Na$_3$CaYS$_4$ (#215) | PET-OMat-S (machine-learned potential) | bulk modulus B$_0$ 38 GPa